Calculated properties

Formula & Case & Functional & Remark & QCC C_Q for Zn-67 [MHz] & η (EFG) \\
\hline
amorphous In-Zn oxide (In:Zn = 1:3) & Zn atom (neighbours O at 1.94, 1.96 and 2.10 Å; H at 1.57 Å; nearest metal Zn at 2.82 Å; 1.57 Å from the defect) at an O vacancy holding one H (charge -1; as H on metal; the missing O was bonded to 1 In and 3 Zn; nearest metals In at 1.4 Å, Zn at 1.8 Å, Zn at 2.1 Å, Zn at 2.7 Å and Zn at 3.3 Å) & LAK on r2SCAN geometries & such values missed their lab check; a learned potential made the glass; it may ionize in a larger cell; metals trap two of the electrons, and in HSE06 such forms are almost never as stable as charge +1; the sign means little, as η is near 1 & 26.6 & 1 \\